DFT results

## (10-12)[1-210] symmetric tilt grain boundary in hcp Ru, pulled along its normal at 0 K with the lateral lattice held, 32-site bicrystal 2.7 Å across at its narrowest with boundaries 13 Å apart, 450 eV cutoff, strain counted from the clean bicrystal's length
DFT-r2SCAN results
remark: not fully relaxed
largest interstitial hole radius at 15% strain, measured to the nearest atom centre: 2.8 Å
largest lateral slip between neighbouring atoms (at 15% strain): 1.1 Å